Simulation summary

- orthorhombic Sr$_{3}$Pd$_{3}$In (space group Cmcm): r2SCAN modulus of rigidity 20 GPa, Young's modulus 52 GPa
- monoclinic Ti$_{6}$N$_{5}$ (space group C2/m): r2SCAN modulus of rigidity 161 GPa, Young's modulus 397 GPa
- cubic Pd$_{6}$CuSb (space group Fm$\bar{3}$m): r2SCAN modulus of rigidity 36 GPa, Young's modulus 102 GPa
- tetragonal Ti$_{2}$TaGe$_{2}$ (space group P4/mbm): r2SCAN modulus of rigidity 98 GPa, Young's modulus 244 GPa
- orthorhombic NbRhSi (space group Pnma): r2SCAN modulus of rigidity 125 GPa, Young's modulus 319 GPa
- Sr3Ge2Se7 (space group P21/c): r2SCAN+rVV10 modulus of rigidity 16 GPa, Young's modulus 42 GPa
- Pd5SnSi (space group P4/mmm): r2SCAN modulus of rigidity 65 GPa, Young's modulus 173 GPa
- rhombohedral V$_{5}$Ga$_{2}$C$_{3}$ (space group R$\bar{3}$m): PBEsol modulus of rigidity 146 GPa, Young's modulus 355 GPa
- tetragonal Ag$_{2}$Au$_{3}$ (space group P4/m): r2SCAN+rVV10 modulus of rigidity 31 GPa, Young's modulus 86 GPa
- monoclinic HfZr$_{5}$N$_{5}$ (space group C2/m): r2SCAN modulus of rigidity 124 GPa, Young's modulus 316 GPa
- tetragonal ZnBeSe$_{2}$ (space group P$\bar{4}$m2): r2SCAN+rVV10 modulus of rigidity 40 GPa, Young's modulus 102 GPa
- orthorhombic Sr$_{2}$SnS$_{4}$ (space group Ama2): r2SCAN modulus of rigidity 17 GPa, Young's modulus 45 GPa
- orthorhombic BaGdAgTe$_{3}$ (space group Cmcm): r2SCAN+rVV10 modulus of rigidity 20 GPa, Young's modulus 51 GPa
- tetragonal Ba$_{2}$AgInO$_{4}$ (space group P4/mmm): r2SCAN modulus of rigidity 27 GPa, Young's modulus 75 GPa
- tetragonal Zr$_{8}$Ge$_{7}$MoO$_{32}$ (space group I$\bar{4}$): r2SCAN modulus of rigidity 70 GPa, Young's modulus 191 GPa
- orthorhombic Hf$_{3}$Ni$_{5}$ (space group Cmcm): r2SCAN modulus of rigidity 23 GPa, Young's modulus 67 GPa